Relaxed structures from a DFT study of the aqueous cleavage of the Si-O bond of Si(OSiH3)2(OCH3)-OSiH3 (a cluster model of SiO2) by H3PO4; 3 further explicit waters

They can include metastable forms and fragments. Learned potentials proposed many of the starting structures.

The reactants' complex (1 C, 21 H, 11 O, 1 P and 4 Si atoms, singlet), relaxed in B3LYP-D4 in a continuum of water:
38
pbc="F F F"
C 1.055 2.25 1.837
O 1.327 0.917 1.366
Si 1.663 0.51 -0.185
O 2.677 1.592 -0.824
Si 2.952 2.946 -1.727
O 2.347 -0.939 -0.173
Si 2.387 -2.587 -0.205
O 0.269 0.517 -1.038
Si -0.288 0.193 -2.573
O -0.406 -1.927 1.012
P -0.705 -1.657 2.528
O 0.635 -0.996 3.042
O -1.854 -0.585 2.589
O -1.037 -2.838 3.357
O -1.999 1.124 0.681
O -3.961 -0.103 -0.822
O -2.305 -2.302 -0.673
H 0.762 2.174 2.892
H 0.234 2.703 1.263
H 1.958 2.871 1.748
H 3.698 2.56 -2.947
H 3.754 3.892 -0.919
H 1.659 3.565 -2.1
H 3.687 -2.965 -0.81
H 1.29 -3.118 -1.041
H 2.317 -3.124 1.171
H 0.438 1.053 -3.537
H -1.732 0.504 -2.587
H -0.052 -1.231 -2.893
H -1.194 -2.074 0.38
H 0.958 -0.251 2.456
H -1.874 0.115 1.838
H -2.739 0.77 0.136
H -1.206 1.004 0.126
H -4.073 0.236 -1.725
H -4.858 -0.164 -0.456
H -2.947 -1.553 -0.725
H -2.837 -3.085 -0.463

The products' complex (1 C, 21 H, 11 O, 1 P and 4 Si atoms, singlet), relaxed in B3LYP-D4 in a continuum of water:
38
pbc="F F F"
C -1.61 -1.897 -2.151
O -0.889 -0.776 -1.615
Si -0.797 -0.389 -0.033
O -2.26 -0.341 0.617
Si -3.449 0.43 1.464
O 0.14 -1.414 0.779
Si 1.41 -2.47 0.778
O -0.943 0.601 3.381
Si -0.478 -0.845 4.018
O 1.152 3.23 -0.148
P 1.053 1.91 0.668
O 0.788 2.17 2.105
O 2.349 1.062 0.494
O -0.116 1.105 -0.034
O 0.84 0.495 -3.289
O 1.068 3.126 -2.684
O 3.076 0.212 -1.789
H -2.671 -1.841 -1.864
H -1.524 -1.856 -3.244
H -1.179 -2.842 -1.788
H -3.083 1.844 1.697
H -3.698 -0.28 2.735
H -4.674 0.374 0.629
H 2.542 -1.877 1.519
H 1.81 -2.752 -0.621
H 0.966 -3.716 1.441
H 0.948 -1.131 3.725
H -0.663 -0.82 5.493
H -1.328 -1.928 3.469
H 0.929 2.186 -2.968
H -0.276 1.193 2.945
H 1.118 3.17 -1.182
H 0.763 0.178 -4.201
H 0.154 0.018 -2.763
H 3.312 -0.726 -1.721
H 0.297 3.614 -3.011
H 2.301 0.247 -2.407
H 2.623 0.733 -0.447

An intermediate (1 C, 21 H, 11 O, 1 P and 4 Si atoms, singlet), relaxed in B3LYP-D4 in a continuum of water:
38
pbc="F F F"
C 1.055 -2.561 -0.151
O 0.76 -1.184 0.14
Si -0.612 -0.342 -0.388
O -1.059 -1.503 -1.561
Si -1.051 -1.534 -3.195
O -0.451 0.873 -1.497
Si -0.124 2.488 -1.503
O -2.034 -0.55 0.473
Si -3.311 -1.528 0.026
O 1.632 2.352 2.161
P 0.682 1.138 2.182
O -0.224 1.388 3.413
O 1.529 -0.169 2.393
O -0.13 0.969 0.914
O 3.65 2.203 0.689
O -2.528 0.444 2.989
O 3.088 0.112 -0.891
H 1.26 -2.698 -1.221
H 1.949 -2.828 0.428
H 0.219 -3.208 0.147
H 0.299 -1.243 -3.744
H -1.449 -2.9 -3.62
H -2.016 -0.566 -3.777
H -1.114 3.248 -0.703
H 1.242 2.778 -1.015
H -0.224 2.921 -2.919
H -4.34 -1.293 1.068
H -2.946 -2.961 0.039
H -3.874 -1.141 -1.286
H -3.2 1.141 2.931
H -1.192 1.018 3.311
H 1.37 -0.761 1.593
H 2.279 -0.305 -0.53
H 3.482 1.43 0.079
H -2.389 0.131 2.06
H 4.439 1.968 1.202
H 2.846 0.387 -1.789
H 2.49 2.285 1.55

An intermediate (1 C, 21 H, 11 O, 1 P and 4 Si atoms, singlet), relaxed in B3LYP-D4 in a continuum of water:
38
pbc="F F F"
C 2.33 -0.377 1.151
O 1.029 0.138 0.867
Si -0.003 -0.165 -0.385
O 0.489 0.073 -1.937
Si 0.377 1.294 -3.047
O -1.369 -0.995 -0.043
Si -2.411 -2.142 -0.587
O 0.879 -1.93 -0.669
Si 1.675 -2.398 -2.083
O -1.906 3.562 0.128
P -2.128 2 0.119
O -3.258 1.64 -0.765
O -2.428 1.556 1.612
O -0.738 1.414 -0.25
O -0.06 1.66 2.831
O 0.732 -3.616 1.276
O -0.014 4.221 1.816
H 2.785 0.281 1.904
H 2.96 -0.375 0.25
H 2.274 -1.398 1.552
H 1.046 0.801 -4.272
H 1.067 2.51 -2.558
H -1.04 1.605 -3.344
H -2.004 -3.479 -0.089
H -2.421 -2.157 -2.07
H -3.761 -1.818 -0.075
H 2.172 -3.762 -1.788
H 2.812 -1.499 -2.357
H 0.731 -2.447 -3.216
H 0.141 1.332 3.721
H 0.823 -2.596 0.101
H 0.786 -3.157 2.13
H -1.161 3.872 0.742
H 0.419 1.074 2.192
H 0.837 4.391 1.382
H -0.136 -4.051 1.28
H 0.097 3.354 2.274
H -1.622 1.582 2.206

An intermediate (1 C, 21 H, 11 O, 1 P and 4 Si atoms, singlet), relaxed in B3LYP-D4 in a continuum of water:
38
pbc="F F F"
C 0.934 2.142 0.576
O -0.185 1.627 -0.138
Si -0.58 0.082 -0.533
O -2.221 0.97 -1.109
Si -2.441 2.649 -1.006
O -0.456 -0.475 -2.072
Si 0.597 -1.458 -2.88
O -1.487 -0.836 0.509
Si -2.978 -0.728 1.23
O 1.384 -0.85 2.447
P 1.459 -1.59 1.064
O 2.797 -2.153 0.752
O 0.379 -2.744 1.195
O 0.948 -0.625 -0.034
O 3.33 0.791 2.894
O -3.702 -0.396 -2.694
O 4.849 -0.338 0.946
H 0.873 3.239 0.535
H 1.88 1.815 0.123
H 0.908 1.819 1.626
H -1.458 3.387 -1.822
H -3.791 2.843 -1.589
H -2.455 3.084 0.402
H 0.044 -1.638 -4.243
H 1.938 -0.836 -2.971
H 0.703 -2.778 -2.215
H -4.052 -1.05 0.263
H -3.186 0.629 1.785
H -2.976 -1.727 2.322
H -2.814 0.435 -1.75
H 5.661 -0.78 1.236
H -0.522 -2.383 1.044
H 2.138 -0.188 2.646
H 3.725 0.651 3.769
H -4.28 -0.971 -2.166
H -3.147 -1.006 -3.208
H 3.999 0.449 2.244
H 4.187 -1.062 0.824

A reactant or product on its own (1 C, 11 H, 7 O, 1 P and 3 Si atoms, singlet), relaxed in B3LYP-D4 in a continuum of water:
23
pbc="F F F"
C 2.049 -2.208 1.712
O 2.095 -1.213 0.681
Si 0.867 -0.268 0.234
O 0.252 0.542 1.48
Si -0.991 1.362 2.194
O 1.382 0.702 -0.935
Si 1.079 1.948 -1.979
O -0.325 -1.263 -0.371
P -1.726 -1.068 -1.041
O -2.81 -1.859 -0.448
O -1.863 0.509 -0.942
O -1.562 -1.441 -2.567
H 1.336 -3.004 1.447
H 1.755 -1.759 2.673
H 3.055 -2.639 1.806
H -2.199 0.507 2.218
H -1.261 2.61 1.447
H -0.567 1.68 3.576
H 2.386 2.48 -2.422
H 0.319 1.429 -3.139
H 0.303 3.001 -1.286
H -2.691 0.898 -1.275
H -0.883 -0.946 -3.062
